Task: estimate the r²SCAN result for Mg13Se7S6 (#148) (temperature: 1200, phases: crystal).
Answer: AIMD crystal volume at 1200 K 20.69 A^3/atom